Computed values

Hf2NiCu3AlGa (P3m1) ((0001)-plane biaxial strain: +1.5%) was studied in vdW-DF-C09, where its density of states within about 0.4 eV of the Fermi energy equals 0.423 states/eV per atom.
Within TASK, WSn3S3Se5 (Pm) is found to have a calculated VBM–CBM gap of 0.00 eV.
Within DFT-HSE06, NbWGe2Si2 (C2/m) (2.5 GPa) is found to have a density of states within about 0.2 eV of the Fermi energy of 0.205 states/eV per atom.
BaMoSbO6 (P312) was studied in DFT-r2SCAN, where its mean atomic volume equals 15.7 Å³ per atom.
HfGeO4 (I-4m2) was studied in G0W0+BSE, where its binding energy Eb of the lowest-energy direct exciton equals 0.652 eV, its EX (lowest bright state) equals 4.751 eV and its n_BSE(589 nm) equals 1.989.
Within r²SCAN+D3(BJ), TiMo2S2Se4 (P3m1) (-3% uniaxial strain along [1-100], other dimensions held) is found to have a mean distance to the closest neighbouring atom of 2.471 Å, a d_min(S–first shell) of 2.404 Å and a largest S–ligand distance in the first coordination shell of 2.421 Å.
Within HSE12s, ScPtAuCu (Pmmm) ((001)-plane biaxial strain: +2.25%) is found to have a calculated VBM–CBM gap of 0.00 eV.
Within HSE12s, CsHgTlCl6 (P312) is found to have a calculated VBM–CBM gap of 3.51 eV.
Within DFT (LDA), Ta2Sn3S2Se8 (P3m1) is found to have a density of states within about 0.4 eV of the Fermi energy of 0.304 states/eV per atom.
Ag8In3Sn (R3m) (+3% strain along the [0001] axis, no transverse cell relaxation) was studied in DFT-PBEsol, where its density of states within about 0.4 eV of the Fermi energy equals 0.354 states/eV per atom, its strain energy per atom equals 6.168 meV atom⁻¹ and its uniaxial tensile stress (negative in compression) equals 3.391 GPa.
Within DFT-HSE06, ordered NaAl0.5Ga0.5Te2 (Pc) is found to have a ΔEf of -0.77 eV per atom.
Within DFT-r2SCAN, Si2CN4 (Aea2) ((010)-plane biaxial strain: -1.5%) is found to have a mean atomic volume of 12.9 Å³ per atom.
Within DFT-r2SCAN, YIrInGa4 (P4/mmm) is found to have a density of states within about 0.2 eV of the Fermi energy of 0.262 states/eV per atom.
Within DFT-PBEsol, Co4PtNi3 (C2/m) is found to have a ΔEf of 0.02 eV per atom.
Within rVV10, C7H5F2NO (P21) (at 6 GPa) (remark: without LO-TO splitting) is found to have a highest phonon wavenumber at q = 0 (without LO–TO splitting) of 3198 1/cm.
PtCoNi2Al4 (Amm2) was studied in PET-OMat-S (machine-learned potential), where its ΔEf equals -0.70 eV per atom.